Calculated properties

Q: What does DFT-r2SCAN give for CaP (calcium monophosphide) (P6̄m2)?
A: The calculated band gap is 0.56 eV.

Task: estimate the DFT-HSE06 result for ScHfP₂ (P4/mmm).
Answer: calculated band gap 0.00 eV

Q: What does SCAN give for ZrPS (P4/nmm)?
A: The density of states within about 0.2 eV of the Fermi level is 0.297 states/eV per atom.

Task: estimate the DFT-r2SCAN result for ScBi₂SbS₆ (P1) (-2.4% axial strain in the [001] direction) (remark: without LO-TO splitting).
Answer: highest zone-center phonon 357 cm-1

Q: What does DFT-r2SCAN give for RbNaO6 (C2/m)?
A: The density of states within about 0.2 eV of the Fermi level is 1.509 states/eV per atom.

Q: What does PBEsol on HSE06 bands + SOC give for 4H-SiC (P63mc) (+0.8% uniaxial strain along [11-20])?
A: The electron mobility at 300 K (mean over directions) is 1160 cm²/(V s), the electron mobility at 300 K (along the stress) is 1572 cm²/(V s), the electron mobility at 300 K (across the stress, on average) is 953.6 cm²/(V s), the hole mobility at 300 K (mean over directions) is 212.4 cm²/(V s), the hole mobility at 300 K (along the stress) is 130.7 cm²/(V s) and the hole mobility at 300 K (across the stress, on average) is 253.2 cm²/(V s).
When unstrained SiC (4H, P63mc) is measured, the electron mobility is 980 cm²/(V s) (298 K) and the hole mobility is 115 cm²/(V s).

Q: What does r2SCAN+rVV10 give for ScGeSe₃ (Cmc2₁)?
A: The lowest optical phonon at the zone centre (negative if imaginary) is 20.01 cm⁻¹.

Task: estimate the DFT-r2SCAN result for KRb₃Pt₂H₄ (P4̄m2).
Answer: lattice constant a 5.703 Å, lattice constant c 8.009 Å, density 4.396 g/cm³ and mean distance to the nearest neighbour 2.143 Å

Q: What does optB88-vdW give for ordered Zr₀.₂₅Ti₀.₇₅Si (Pm)?
A: The density of states within about 0.2 eV of the Fermi level is 0.322 states/eV per atom.

Q: What does DFT-r2SCAN give for NbPt₂Al (P4/mmm)?
A: The density of states within about 0.2 eV of the Fermi level is 0.614 states/eV per atom, the mean Fermi velocity is 4.354 10⁵ m/s, the Drude plasma energy (mean over directions) is 5.761 eV, the Drude plasma energy (in the basal plane) is 6.110 eV, the Drude plasma energy (along c) is 4.989 eV and the resistivity times mean free path, ρλ (mean over directions) is 9.422 10⁻¹⁶ Ω m².

Task: estimate the DFT-HSE06 result for BeCu₂SnTe₄ (I4̄).
Answer: calculated smallest direct gap 1.108 eV and hole mass (harmonic mean over directions) 0.219 m_e

Q: What does DFT-r2SCAN give for PdNi₂Ga (P4/mmm) (biaxial ε_∥ = -1.6%, (110) plane)?
A: The density of states within about 0.2 eV of the Fermi level is 0.607 states/eV per atom, the mean Fermi velocity is 3.204 10⁵ m/s, the spin polarisation near the Fermi level is -63.50 %, the largest spin moment on one atom is 0.468 μB, the energy relative to the unstrained cell is 6.927 meV/atom and the mean in-plane stress, positive in tension is -5.614 GPa.